Computed values

initially bare Cu(111), then modified (added N: 4.6 per nm²), recoil ejection of CuN from the surface, kick along the outward normal to the group CuN as a whole with ligands that it shared with its neighbours, which has 8 Cu-Cu, 1 Cu-N and 3 N-Cu bonds to the surface and whose Cu lies 0.27 Å below the highest atom, 0.66 nm² cell at 0 K; r²SCAN; mean copper-copper bond length to the surface before the kick 2.71 angstrom; Cu–N bond length to the surface before the recoil 1.92 angstrom; average N-Cu bond length to the surface before the kick 1.88 angstrom; pre-kick Cu-N bond length in the group 1.84 angstrom; initial net Bader charge of the group -0.53 e; atoms-in-molecules (AIM) charge on the kicked Cu before the impulse 0.50 e